First-principles data

- wurtzite GaN (P63mc), Na on Ga's site, charge +1, spin 3/2, about C3v symmetry, nucleus: Ga with 4 N at 1.94 to 1.95 Å, 3.45 Å from the atom with the most spin, mean of 3 alike: DD-PBE0 on HSE06 geometries spin density integrated over the atom's Voronoi cell -0.002 electrons
- monoclinic HfO2, interstitial H atom (H_i), charge 0, spin 1/2, about C1 symmetry, nucleus: Hf with 7 O at 2.05 to 2.26 Å and 1 H at 2.13 Å, 2.13 Å from the atom with the most spin: r2SCAN on HSE06 geometries (remark: this charge is never the stable one) spin density integrated over the atom's Voronoi cell 0.047 electrons
- C (Fd-3m, #227), Cu at a substitutional site (CuC), charge -2, spin 1/2, about Cs symmetry, nucleus: C with 3 C at 1.49 to 1.50 Å and 1 Cu at 1.79 Å, 1.79 Å from the atom with the most spin: r2SCAN on HSE06 geometries spin density integrated over the atom's Voronoi cell 0.283 electrons
- 4H-SiC (P63mc), Cl on C's site next to a vacancy of C, 4H polytype, charge +2, spin 1/2, on the quasi-cubic site of C and the quasi-cubic site of C, about C1 symmetry, nucleus: Si with 3 C at 1.87 to 1.91 Å and 1 Si at 2.62 Å, 3.2 Å from the atom with the most spin: r2SCAN on HSE06 geometries spin density integrated over the atom's Voronoi cell 0.189 electrons
- c-Si, Sn at a substitutional site neighboring an interstitial Fe atom (Sn_Si–Fe_i), charge +1, spin 3/2, about C2v symmetry, nucleus: Si with 4 Si at 2.35 to 2.36 Å, 4.55 Å from the atom with the most spin, mean of 2 alike: DFT-HSE06 spin density integrated over the atom's Voronoi cell 0.005 electrons, l = 0 projected spin population in the atom's PAW sphere 0.001 electrons, p-orbital spin population in the atom's PAW sphere 0.003 electrons
- alpha-quartz SiO2 (P3221, #154), interstitial N atom (N_i), charge 0, spin 1/2, about C1 symmetry, nucleus: Si with 4 O at 1.61 Å, 3.73 Å from the atom with the most spin: PBEsol on HSE06 geometries spin density integrated over the atom's Voronoi cell 0.001 electrons
- alpha-Al2O3 (R-3c), Si on Al's site next to interstitial H, charge -1, spin 1/2, about C3 symmetry, nucleus: Si with 1 H at 1.41 Å and 3 O at 1.80 Å, part of the defect and with the most spin: DFT-HSE06 spin density integrated over the atom's Voronoi cell 0.554 electrons, l = 0 projected spin population in the atom's PAW sphere 0.225 electrons, p-orbital spin population in the atom's PAW sphere 0.150 electrons, Nd↑ − Nd↓ in the atom's PAW sphere 0.009 electrons
- zinc-blende GaAs (F-43m), vacancy of As next to interstitial H, charge -1, spin 1/2, about C1 symmetry, nucleus: Ga with 3 As at 2.48 to 2.50 Å and 1 H at 2.56 Å, with the most spin: DFT-HSE06 (remark: this charge is never the stable one) spin density integrated over the atom's Voronoi cell 0.360 electrons, l = 0 projected spin population in the atom's PAW sphere 0.144 electrons, p-orbital spin population in the atom's PAW sphere 0.171 electrons, Nd↑ − Nd↓ in the atom's PAW sphere -0.001 electrons
- zinc-blende Si0.5Ge0.5, interstitial Cu atom (Cu_i), an ordered alloy, charge 0, spin 1/2, about Td symmetry, nucleus: Ge with 4 Si at 2.40 to 2.41 Å, 4.86 Å from the atom with the most spin, mean of 4 alike: PBEsol on HSE06 geometries (remark: probably depends on the cell's size) spin density integrated over the atom's Voronoi cell 0.021 electrons
- β-Si3N4 (P63/m), C on Si's site next to O on N's site, charge 0, spin 1/2, on the N site with 3 Si at a mean 1.73 Å, about Cs symmetry, nucleus: Si with 4 N at 1.73 to 1.74 Å, 4.68 Å from the atom with the most spin, mean of 2 alike: DD-PBE0 on HSE06 geometries spin density integrated over the atom's Voronoi cell 0.002 electrons
- ordered Hf0.5Zr0.5O2 (Pc, #7), hafnium–oxygen divacancy (VHf–VO), polar orthorhombic phase, Hf and Zr in alternate (001) planes, charge -3, spin 1/2, on the O site with 2 Hf and 1 Zr at a mean 2.11 Å, about C1 symmetry, nucleus: Hf with 7 O at 2.04 to 2.24 Å, 3.4 Å from the atom with the most spin: DD-PBE0 on HSE06 geometries spin density integrated over the atom's Voronoi cell 0.004 electrons
- rutile SnO2 (P42/mnm), Al on Sn's site, charge 0, spin 1/2, about C2v symmetry, nucleus: Sn with 6 O at 2.06 to 2.09 Å, 4.86 Å from the atom with the most spin, mean of 4 alike: PBEsol on HSE06 geometries spin density integrated over the atom's Voronoi cell 0.000 electrons
- ZrSiO4 (I41/amd, #141), Si monovacancy (VSi), charge -3, spin 1/2, about Cs symmetry, nucleus: Zr with 8 O at 2.06 to 2.27 Å, 2.06 Å from the atom with the most spin: DFT-HSE06 (remark: this charge is never the stable one) spin density integrated over the atom's Voronoi cell -0.006 electrons, l = 0 projected spin population in the atom's PAW sphere -0.001 electrons, p-orbital spin population in the atom's PAW sphere 0.001 electrons, Nd↑ − Nd↓ in the atom's PAW sphere -0.006 electrons, f component of the site's PAW-sphere spin magnetisation 0.001 electrons
- rutile GeO2 (P42/mnm), F on O's site next to a vacancy of Ge, charge -2, spin 1/2, about Cs symmetry, nucleus: F with 2 Ge at 1.90 to 1.91 Å, part of the defect, 3.97 Å from the atom with the most spin: r2SCAN on HSE06 geometries spin density integrated over the atom's Voronoi cell 0.000 electrons
- cubic Y2O3 (Ia-3, #206), O monovacancy (VO), charge -1, spin 1/2, about C1 symmetry, nucleus: Y with 5 O at 2.28 to 2.30 Å, 4.0 Å from the atom with the most spin: r2SCAN on HSE06 geometries spin density integrated over the atom's Voronoi cell 0.126 electrons
- hexagonal La2O3 (P-3m1), interstitial O, charge -1, spin 1/2, about C2h symmetry, nucleus: La with 7 O at 2.35 to 2.72 Å, 4.82 Å from the atom with the most spin, mean of 2 alike: PBEsol on HSE06 geometries (remark: this charge is never the stable one) spin density integrated over the atom's Voronoi cell 0.010 electrons